First-principles data

Ag7CoSb8S8 (P1) was studied in r2SCAN+rVV10, where its atomic volume equals 25.7 Å³ per atom. Within r2SCAN+rVV10, Ti2TcIr (Fm-3m) is found to have an atomic volume of 14.6 Å³ per atom. CaMn2Bi2 (P21/m) was studied in r2SCAN+rVV10, where its atomic volume equals 26.0 Å³ per atom. HfV3O9 (P21/c) was studied in r2SCAN+U, where its atomic volume equals 13.7 Å³ per atom. CaYMg6 (P4/mmm) was studied in r2SCAN meta-GGA, where its atomic volume equals 25.1 Å³ per atom. Ti16OsC8As7 (P-6m2) was studied in r2SCAN meta-GGA, where its atomic volume equals 13.2 Å³ per atom. Within r2SCAN meta-GGA, AgHg4Se5 (R3m) is found to have an atomic volume of 28.7 Å³ per atom. Within r2SCAN+rVV10, CuMgInTe3 (I-42d) is found to have an atomic volume of 31.0 Å³ per atom.